DFT results

Crystal	Space group	Method	Remark	Result
LiOs<sub>2</sub>O<sub>6</sub>	P321, #150	r2SCAN	-	highest magnetic moment on any atom 0.39 Bohr magnetons; magnetization 0.00 T; unsigned degree of spin polarisation at E<sub>F</sub> 0.00 %; energetic preference for ferromagnetism over the lowest-lying alternative ordering -5 meV per magnetic atom
Y<sub>2</sub>CdTe	Cmcm, #63	r2SCAN	the magnetic order is undecided	highest magnetic moment on any atom 0.06 Bohr magnetons; magnetization 0.02 T; unsigned degree of spin polarisation at E<sub>F</sub> 5 %
Fe<sub>6</sub>Ga<sub>2</sub>Al	C2/m, #12	r2SCAN	-	highest magnetic moment on any atom 2.73 Bohr magnetons; magnetization 1.58 T; unsigned degree of spin polarisation at E<sub>F</sub> 10 %; energetic preference for ferromagnetism over the lowest-lying alternative ordering 66 meV per magnetic atom
Ba<sub>4</sub>Zn	I4/mmm, #139	r2SCAN	-	highest magnetic moment on any atom 0.13 Bohr magnetons; magnetization 0.00 T; unsigned degree of spin polarisation at E<sub>F</sub> 0.00 %; energetic preference for ferromagnetism over the lowest-lying alternative ordering -7 meV per magnetic atom
Zr4CN	C2/m	r2SCAN	the magnetic order is undecided	highest magnetic moment on any atom 0.09 Bohr magnetons; magnetization 0.14 T; unsigned degree of spin polarisation at E<sub>F</sub> 29 %
Ca<sub>16</sub>Mg<sub>7</sub>WBi<sub>16</sub>	P1, #1	r²SCAN+rVV10	-	highest magnetic moment on any atom 2.21 Bohr magnetons; magnetization 0.00 T; energetic preference for ferromagnetism over the lowest-lying alternative ordering -2 meV per magnetic atom
Cu3VO6	Cmc21	r²SCAN+U	-	highest magnetic moment on any atom 0.64 Bohr magnetons; magnetization 0.00 T; energetic preference for ferromagnetism over the lowest-lying alternative ordering -2 meV per magnetic atom
Ne<sub>63</sub>Li	Fm-3m, #225	rev-vdW-DF2	the magnetic order is undecided	highest magnetic moment on any atom 0.38 Bohr magnetons; magnetization 0.01 T
CoGa<sub>7</sub>Al<sub>24</sub>N<sub>32</sub>	Cm, #8	r2SCAN	the magnetic order is undecided	highest magnetic moment on any atom 2.67 Bohr magnetons; magnetization 0.07 T; energetic preference for ferromagnetism over the lowest-lying alternative ordering 0.0 meV per magnetic atom
Cu<sub>2</sub>GaS<sub>3</sub>	Cc, #9	HSE06	-	highest magnetic moment on any atom 0.22 Bohr magnetons; magnetization 0.09 T
Mn<sub>4</sub>Rh<sub>3</sub>Ga<sub>2</sub>	P-1, #2	r2SCAN	-	highest magnetic moment on any atom 3.82 Bohr magnetons; magnetization 0.00 T; unsigned degree of spin polarisation at E<sub>F</sub> 0.00 %; energetic preference for ferromagnetism over the lowest-lying alternative ordering -200 meV per magnetic atom
Mg<sub>7</sub>ReO<sub>6</sub>(O<sub>2</sub>)<sub>5</sub>	P1, #1	PBE0	the magnetic order is undecided	highest magnetic moment on any atom 0.58 Bohr magnetons; magnetization 0.05 T; energetic preference for ferromagnetism over the lowest-lying alternative ordering 1 meV per magnetic atom
UTaC2	R-3m	r²SCAN+rVV10	-	highest magnetic moment on any atom 1.15 Bohr magnetons; magnetization 0.00 T; unsigned degree of spin polarisation at E<sub>F</sub> 0.00 %; energetic preference for ferromagnetism over the lowest-lying alternative ordering -21 meV per magnetic atom
Ta<sub>5</sub>MnRu<sub>6</sub>	Immm, #71	r2SCAN	-	highest magnetic moment on any atom 3.99 Bohr magnetons; magnetization 0.37 T; unsigned degree of spin polarisation at E<sub>F</sub> 59 %; energetic preference for ferromagnetism over the lowest-lying alternative ordering 25 meV per magnetic atom
Cu<sub>16</sub>Mg<sub>8</sub>Ge<sub>7</sub>IrTe<sub>32</sub>	C2, #5	r²SCAN+rVV10	-	highest magnetic moment on any atom 0.30 Bohr magnetons; magnetization 0.00 T; energetic preference for ferromagnetism over the lowest-lying alternative ordering -3 meV per magnetic atom
Bi<sub>5</sub>Ga<sub>2</sub>O<sub>12</sub>	C2/m, #12	r2SCAN	the magnetic order is undecided	highest magnetic moment on any atom 0.09 Bohr magnetons; magnetization 0.04 T; unsigned degree of spin polarisation at E<sub>F</sub> 69 %; energetic preference for ferromagnetism over the lowest-lying alternative ordering 1 meV per magnetic atom